formula	symmetry	system	theory	remark	result	lab value
AsGe2SbTe5	P3m1	neutral antisite As on the Ge sublattice (AsGe) (site 2 of 2), 36-atom cell	rev-vdW-DF2	-	mean outward shift of the defect site's first shell of neighbours -0.023 Å; largest shift of a host atom 0.083 Å	-
Ge2Si5C	I-4	(100) surface, 13.2 Å film	GGA-PBEsol	-	electron affinity 4.5 eV	-
AgAl	P-6m2	-	MACE-MPA-0 (machine-learned potential)	-	formation energy 0.0 eV per atom	-
MgN2Si(11-20)	P3m1	7.8 Å film	r²SCAN	-	ionization energy 5.0 eV	-
MoS8W3	P-6m2	neutral S vacancy (VS) (site 2 of 4), 48-atom cell, from the pure elements	rVV10	-	formation energy 3.2 eV	-
zinc-blende GaN(110)	-	6.4 Å film	GGA-PBE	-	ionization energy 5.7 eV	GaN (P63mc): ionisation energy 7.5 eV (p-type; sum of electron affinity and band gap)
Pb2SSe(11-20)	P3m1	10.1 Å film	HSE06@PBE	-	ionization energy 4.8 eV	-
MgO2Zn	P3m1	N dopant on an O site (NO) (next to 3 Mg and 1 Zn), under +0.8% of biaxial strain in the (0001) plane, 16.7% N	HSEsol	-	theoretical gap between filled and empty levels 1.031 eV; net spin moment of the cell 1 μB; largest spin moment on one atom 0.477 μB	-
Cr2MnS4	I4_1/amd	In dopant on a Mn site (InMn), 1 in 4	LDA	doubtful: it includes the strain energy of another functional's geometry	substitution energy -0.2 eV	-
rh-In2O3(0001)	-	9.8 Å film	r²SCAN	doubtful: it includes the strain energy of another functional's geometry	surface energy 1.3 J/m²	-
Cd2SSe	P3m1	neutral Cd vacancy (VCd) (next to 1 S and 3 Se), 32-atom cell	GGA-PBEsol	doubtful	net spin moment of the cell 0.093 μB	-
Al4BAs5	R3m	neutral Al vacancy (site 3 of 4), 40-atom cell	GGA-PBE	-	mean outward shift of the defect site's first shell of neighbours -0.115 Å; largest shift of a host atom 0.324 Å	-
Cu2InSb(11-20)	P-6m2	12.6 Å film	GGA-PBEsol	-	work function 4.4 eV	-
AlBN2	Cm	(010) surface, 5.4 Å film	HSE06@PBE	-	ionization energy 5.9 eV	-
CdO2Zn(11-20)	R3m	3.4 Å film	GGA-PBE	-	mean distance to the nearest neighbour 1.915 Å; distance between the film's outermost nuclei 1.921 Å; shortest distance between two atoms 1.839 Å	-
CHfN2Ti2(010)	Imm2	4.3 Å film	PET-OMat-S (machine-learned potential)	-	surface energy 1.4 J/m²	-
Al2OsRh(110)	Fm-3m	8.4 Å film	GGA-PBE	doubtful: it includes the strain energy of another functional's geometry	surface energy 2.3 J/m²	-
Ge2PdPt(100)	Pmn2_1	3.6 Å film	GGA-PBE	-	density of states within about 0.4 eV of the Fermi level 0.423 states/eV per atom	-
C2NbV	P-6m2	neutral antisite Nb on the vanadium sublattice (Nb_V), 36-atom cell	GGA-PBEsol	-	mean outward shift of the defect site's first shell of neighbours 0.067 Å; largest shift of a host atom 0.077 Å	-
In3N4Zr	Pm-3m	-	GGA-PBE	-	volume 13 Å³ per atom	-
PtNiSi2	Pmc21	(010) surface, 5.7 Å film	SevenNet-0 (machine-learned potential)	-	surface energy 1.6 J/m²	-
AsFeNa(100)	P4/nmm	7.7 Å film	LDA	doubtful	surface energy 1.3 J/m²	-
Al3Ga(100)	P2_1/m	19.9 Å film	r²SCAN	-	work function 4.3 eV	-
B2 RuAl	Pm-3m	neutral Ru vacancy, 32-atom cell	r²SCAN	-	density of states within about 0.4 eV of the Fermi level 0.657 states/eV per atom	-
CoCu3	Cmcm	Au substituting for Cu (next to 2 Co and 10 Cu), 8.33% Au	GGA-PBEsol	-	density of states within about 0.4 eV of the Fermi level 0.731 states/eV per atom; spin polarisation near the Fermi level -57.39 %; net spin moment of the cell 6.465 μB; largest spin moment on one atom 1.616 μB	-
B2TaTi(10-10)	R-3m	5.6 Å film	GGA-PBE	-	surface energy 2.2 J/m²	-
Al5GaP6	Cm	neutral Al vacancy (VAl) (site 3 of 5), 36-atom cell	MS2	-	net spin moment of the cell 3 μB; largest spin moment on one atom 0.238 μB	-
C2SiV	P3m1	neutral C interstitial (C_i), 32-atom cell	GGA-PBE	doubtful: the average over energy may be far from the value at the Fermi level itself, and can even change the other way	density of states within about 0.4 eV of the Fermi level 0.421 states/eV per atom	-
Al2GaInP4(11-20)	P3m1	7.8 Å film	SCAN	doubtful: it includes the strain energy of another functional's geometry	surface energy 0.8 J/m²	-
BaBiLi(10-10)	P-62m	21.8 Å film	GGA-PBE	-	electron affinity 2.2 eV	-
AsGa6Sb5	Pmm2	Zn dopant on a Ga site (ZnGa) (site 1 of 4), 1 in 12	LDA	doubtful: it includes the strain energy of another functional's geometry	substitution energy 0.4 eV	-
N3NbTa2	-	(10-10) slab, about 14 Å thick (on the ordered crystal's own axes)	GGA-PBEsol	-	density of states within about 0.2 eV of the Fermi level 0.397 states/eV per atom	-